Computed values

At the vdW-DF3-opt1 level, orthorhombic Ta2Mo4RuIr intermetallic (Pmmm) shows a computed band gap of 0.00 eV. At the DFT-LDA level, a (010)-oriented film of MgZrNi2 intermetallic (around 10 Å in thickness, indices relative to the ordered structure's axes, outermost Mg exchanged for Zn) shows a computed band gap of 0.00 eV. According to hybrid DFT (HSE06), a (110)-oriented surface of cubic AgSbTe2 (silver antimony telluride) (Fd-3m) (t_film = 12.0 Å) has a computed band gap of 0.65 eV. Experiment gives bulk AgSbTe2 (Fm-3m) a band gap of 0.01 eV (very narrow gap, indirect). At the DFT (r2SCAN) level, tetragonal ErV2Ga4 intermetallic (I4/mmm) shows a computed band gap of 0.00 eV.